Within r²SCAN on HSE06 geometries, a P-on-Si substitution complexed with a C interstitial in 4H-silicon carbide (4H polytype, charge 0, spin 1/2, on the hexagonal site of Si, about Cs symmetry, nucleus: C with 1 P at 1.80 Å and 3 Si at 1.88 to 1.93 Å, 2.84 Å from the atom with the most spin, mean of 2 alike) (remark: in a test radical the isotropic part was over 25% off the all-electron value) is found to have a ¹³C Fermi contact term a of 34.3 MHz and a ¹³C anisotropic hyperfine parameter b (A∥ = a + 2b) of 3.10 MHz.